C (Fd-3m), As on C's site next to interstitial H, charge 0, C3v symmetry by HSE06 at r²SCAN's lattice → d(H–As) at the defect 1.434 Å
c-boron monoarsenide, H–H defect pair (H_i–H_i), charge 0, C3v symmetry by HSE06 at r²SCAN's lattice (remark: the cell may be too small) → bond length r(H–As) at the defect centre (64-site cell, one-point Brillouin-zone sampling) 1.494 Å, d_min(H–B) at the defect (64-atom host supercell, 1 k-point) 1.181 Å
zinc-blende CdTe (F-43m), As on Te's site next to interstitial H, charge 0, C3v symmetry by RPBE at r²SCAN's lattice → bond length r(H–As) at the defect centre (64-site cell, one-point Brillouin-zone sampling) 1.548 Å